Computed values

orthorhombic NaGaO2 (sodium gallate) (Pna2_1), Yb_Na, at the chemical potential limit most favorable to the defect; r2SCAN with HSE06 band edges (remark: further charges may be stable); formation energy with the Fermi level at midgap -0.68 eV
triclinic B6Ge2O16Sr3 (P-1), F_O, 2i site at (0.19, 0.32, 0.99), under the growth conditions most favorable for the defect; r2SCAN with HSE06 band edges; formation energy with the Fermi level at midgap 1.34 eV